Simulation summary

Formula  Space group  Theory  G [GPa]  Modulus of elasticity [GPa]  experiment
CaVN2  R-3m  r2SCAN  134  328  -
Mn4O5(OH)3  P1  r2SCAN+U  68  178  -
ZrB3  P63/mmc  r2SCAN  136  330  -
hexagonal Fe$_3$Ge  -  r2SCAN  57  151  -
LuMnB$_2$  Pnma  r2SCAN  133  299  -
Y3BO3N2  Pmmm  r2SCAN  23  65  -
Mg$_2$Co$_6$C  Fm$\bar{3}$m  PBEsol  63  171  -
K$_2$TaNb$_3$O$_{11}$  P1  r2SCAN  49  134  -
NaCr$_3$O$_8$  C2/m  r2SCAN+U  31  75  -
CsMnAs  P4/nmm  r2SCAN+rVV10  19  46  -
Ti$_5$Ga$_3$O  P6$_3$/mcm  r2SCAN  96  236  -
iron orthotantalate (FeTaO$_4$)  Cm  r2SCAN  36  96  -
Fe₃SrCsO₆  P2₁, #4  r2SCAN+U  24  63  -
CoFe$_2$Sc$_2$O$_7$  P6$_3$mc  r2SCAN+U  67  180  -
FePd6Au  C2/m  r2SCAN  52  143  -
LiCoF$_4$  P2$_1$/c  r2SCAN  35  89  -
Cu$_{25}$Al$_7$  Fm$\bar{3}$m  r2SCAN  36.9  103  -
VNiGe  Pnma  PBEsol  66  177  -
WMo$_4$Fe  P4/mmm  r2SCAN  118  307  -
Li$_6$Mn$_9$Rh$_7$O$_{32}$  R$\bar{3}$m  r2SCAN+U  63  161  -
Mg$_2$PdPt  P4/mmm  r2SCAN  57  149  -
ZrCoPdIn  F$\bar{4}$3m  PBEsol  50  134  -
Ni$_6$V$_2$O$_{11}$  P$\bar{3}$  r2SCAN+U  34  82  -
Ba4TiIr2O12  R-3m  r2SCAN  66  167  -
LiNbO3-type manganese metastannate  -  r2SCAN  80  209  -
K$_2$Pt$_3$TiCl$_{12}$  P$\bar{1}$  r2SCAN  5  14  -
ScZrTa$_3$C$_5$  R3m  r2SCAN  209  501  -
La2CuO4  Cmce  r2SCAN+U  65  169  shear modulus 62.92 GPa (ceramic, corrected to zero porosity), Young's modulus 161.1 GPa (ceramic, corrected to zero porosity)
scandium orthoaluminate (ScAlO$_3$)  Cmcm  r2SCAN  137  344  ScAlO3 (perovskite, Pnma): shear modulus 140 GPa (isotropic aggregate)
L11 PtCu  -  r2SCAN  82  218  -
Co2TiIn  P4/mmm  r2SCAN  85  211  -
La$_4$CoFeTi$_2$Ge$_2$N$_6$  P$\bar{4}$m2  r2SCAN  63  158  -